Calculated properties

Ni4TiGeO8 (F-43m)
functional: r2SCAN+U
mean free path at which the normalized cumulative κ_ph reaches 0.5 at room temperature in r²SCAN+U BTE calculations: 132.0 nm
4-phonon to total scattering rate ratio τ_4ph⁻¹/τ_tot⁻¹ for heat-carrying modes (phonon BTE, r2SCAN+U, 300 K): 3.1 %

CaV4O9 (P4/n)
functional: r2SCAN+U
remark: the magnetic order is undecided
largest atom-resolved magnetic moment: 0.70 μB
magnetisation μ_0M: 0.00 T
ferromagnetic stabilization energy relative to the lowest competing magnetic order: -3 meV per magnetic atom